{"formula": "tetragonal ordered CoGa0.5Al0.5", "sg": "P4/mmm", "case": "Al and Ga on each other's sites, charge: 0", "xc": "r2SCAN", "energy to exchange two nearby atoms [eV]": 0.00}
{"formula": "hexagonal In2P2Sr", "sg": "P6_3/mmc", "case": "carbon substitutional on phosphorus (C_P), in the growth that favours it most", "xc": "r2SCAN+rVV10 with HSE06 band edges", "formation energy with Fermi level in mid gap [eV]": 1.82}
{"formula": "monoclinic S2TeZn3", "sg": "Cc", "case": "hydrogen in an interstitial position (H_i), in the growth that favours it most", "xc": "r2SCAN with HSE06 band edges", "formation energy with Fermi level at valence band top (charge +1) [eV]": 0.68, "formation energy with Fermi level at valence band top (charge -1) [eV]": 3.64}
{"formula": "Ti4InGaN2", "sg": "P-6m2", "case": "(10-10) surface, ending in In (out of Ti2In) over 2 Ti (out of Ti2Ga) and 2 N and, on the other side, ending in Ga (out of Ti2Ga) over 2 Ti (out of Ti2In) and 2 N", "xc": "r2SCAN", "mean surface energy [J/m²]": 1.64, "mean tensile surface stress averaged over directions [N/m]": 2.2}
{"formula": "TaMn2B4", "sg": "Immm", "case": "(011) surface, ending in half a plane of Ta over Mn", "xc": "r2SCAN", "moment within spheres of topmost atoms (Mn) [μB]": 3.21}
{"formula": "tetragonal ordered AgIn0.5Ga0.5S2", "sg": "I-4", "case": "hydrogen in an interstitial position (H_i)", "xc": "r2SCAN with HSE06 band edges", "transition level above valence band (+1/-1) [eV]": 1.69, "transition level below conduction band (+1/-1) [eV]": 0.14}
{"formula": "tetragonal CuPZr4", "sg": "P4/mcc", "case": "dilute Mn solute", "xc": "r2SCAN", "remark": "it replaces P", "heat of solution at saturation [eV]": -0.40, "change of volume [Å³ per solute atom]": 6.1, "solute moment [μB]": 2.8}
{"formula": "zircon lutetium vanadate", "case": "(110) surface plane, terminated by 2 O, with LuV beneath, from the bulk band edges", "xc": "r2SCAN", "ionization potential [eV]": 8.32}
{"formula": "LaFe9Si4", "sg": "I4/mcm", "case": "dilute Ga solute", "xc": "r2SCAN", "remark": "it replaces Fe", "heat of solution at saturation [eV]": 0.29, "change of volume [Å³ per solute atom]": 5.2}
{"formula": "Li3SmSb2", "sg": "P-3m1", "case": "O on Sb's site", "xc": "r2SCAN with HSE06 band edges", "remark": "4f levels left out", "transition level above valence band (+1/0) [eV]": 0.07, "transition level below conduction band (+1/0) [eV]": 0.00}
{"formula": "monoclinic ClErMoO4", "sg": "C2/m", "case": "erbium antisite on the molybdenum site (Er_Mo)", "xc": "HSE06", "remark": "4f levels left out", "transition level above valence band (+1/0) [eV]": 0.76, "transition level below conduction band (+1/0) [eV]": 3.00, "transition level above valence band (-2/-3) [eV]": 2.22, "transition level below conduction band (-2/-3) [eV]": 1.53}
{"formula": "monoclinic GaLa2MnO6", "sg": "P2_1/c", "case": "(010) surface plane, terminated by 2 O, with La beneath, from the bulk band edges", "xc": "r2SCAN+U", "ionization potential [eV]": 4.81}
{"formula": "W (wolfram)", "case": "neutral vacancy (V_W), W-rich", "xc": "r2SCAN", "unrelaxed formation energy [eV]": 3.73, "change of net moment [μB]": 0.0}
{"formula": "hexagonal SeTe2", "sg": "P6_3mc", "case": "oxygen substitutional on selenium (O_Se), in the growth that favours it most", "xc": "r2SCAN+rVV10 with HSE06 band edges", "formation energy with Fermi level in mid gap [eV]": 0.87}
{"formula": "monoclinic O2Te4V3", "sg": "C2/m", "xc": "r2SCAN+rVV10", "layer thickness between outermost nuclei [Å]": 3.66, "layer spacing in the crystal [Å]": 6.88, "shortest contact between layers [Å]": 3.90}
{"formula": "orthorhombic C6H6CuN5", "sg": "Pmmn", "case": "(001) surface plane, N-terminated, with 2 C, 2 N (out of N2H2), 2 H (out of N2H2), Cu, C2H4 and 2 N beneath, from the bulk band edges", "xc": "r2SCAN+rVV10", "electron affinity [eV]": 2.40}
{"formula": "tetragonal ordered HgGe0.5Si0.5As2", "sg": "I-4", "case": "oxygen substitutional on arsenic (O_As)", "xc": "HSE06", "transition level above valence band (+1/0) [eV]": 0.09, "transition level below conduction band (+1/0) [eV]": 0.00}
{"formula": "Sc3NiSi3", "sg": "C2/m", "case": "neutral Si vacancy, site 4i at 0.38 0 0.92, Si-rich", "xc": "r2SCAN", "formation energy [eV]": 2.63}
{"formula": "triclinic BrI2In", "sg": "P1", "xc": "r2SCAN+rVV10", "layer thickness between outermost nuclei [Å]": 3.45, "layer spacing in the crystal [Å]": 6.72, "shortest contact between layers [Å]": 4.05}
{"formula": "tetragonal CaGe3Ni5", "sg": "P4/mbm", "case": "(100) surface plane, Ge-terminated, with Ca2Ni4 beneath", "xc": "r2SCAN", "work function [eV]": 3.77}
{"formula": "triclinic ordered RbSbSe1.5S0.5", "sg": "P1", "case": "tin substitutional on antimony (Sn_Sb), site 1a at 0.73 0.26 0.47", "xc": "r2SCAN+rVV10 with HSE06 band edges", "transition level above valence band (0/-1) [eV]": 1.04, "transition level below conduction band (0/-1) [eV]": 1.10}
{"formula": "rhombohedral Br2HPa", "sg": "R3m", "xc": "r2SCAN+rVV10", "exfoliation energy [meV/Å²]": 15.1, "exfoliation energy [meV/atom]": 48, "layer work function [eV]": 3.69, "layer net moment [μB per formula unit]": 2}
{"formula": "orthorhombic GePd3", "sg": "Cmcm", "case": "(010) surface plane, Pd-terminated, with 2 Pd beneath", "xc": "r2SCAN", "work function [eV]": 4.79}
{"formula": "rhombohedral ordered CdTe0.25Se0.75", "sg": "R3m", "case": "cadmium vacancy (V_Cd), site 3a at 0 0 0, in the growth that favours it most", "xc": "r2SCAN+rVV10 with HSE06 band edges", "remark": "further charges may be stable", "formation energy with Fermi level in mid gap [eV]": 1.22}